zircon-type HfSiO4 was studied in r2SCAN+rVV10, where its magnetic moment equals 0.00 μB/atom. CsInZr2O6 (P-1) was studied in r2SCAN+rVV10, where its magnetic moment equals 0.00 μB/atom. Within r2SCAN, SrNi2Si2 (I4/mmm) is found to have a magnetic moment of 0.00 μB/atom. ScCu2TmS4 (P2/m, no. 10) was studied in r2SCAN (remark: 4f moments left out), where its magnetic moment equals 0.00 μB/atom. Al6MgSi3C6O4 (C2, no. 5) was studied in r2SCAN, where its magnetic moment equals 0.00 μB/atom. Zn4Cu2Ir2La3 (Immm, no. 71) was studied in r2SCAN, where its magnetic moment equals 0.00 μB/atom. Ba8Ge8H3 (Cmm2, no. 35) was studied in r2SCAN+rVV10, where its magnetic moment equals 0.00 μB/atom. Within r2SCAN, CuPdFe2Sb2 (P4mm, no. 99) is found to have a magnetic moment of 0.92 μB/atom. Within r2SCAN, PdBa2RbH5 (I4/mcm, no. 140) is found to have a magnetic moment of 0.00 μB/atom. LiMgAlF6 (R3) was studied in r2SCAN, where its magnetic moment equals 0.00 μB/atom. Within r2SCAN+rVV10, AgGaTe2 (I-42d) is found to have a magnetic moment of 0.00 μB/atom. Within r2SCAN, Y4Te3S4 (C2/m, no. 12) is found to have a magnetic moment of 0.00 μB/atom. Within r2SCAN, Ba2BiScO6 (Fm-3m) is found to have a magnetic moment of 0.00 μB/atom. Within r2SCAN, AuCu4U (F-43m, no. 216) is found to have a magnetic moment of 0.00 μB/atom. InRh2La2 (P4/mbm, no. 127) was studied in r2SCAN, where its magnetic moment equals 0.00 μB/atom. Nb3Au2 (I4/mmm) was studied in r2SCAN+rVV10, where its magnetic moment equals 0.00 μB/atom.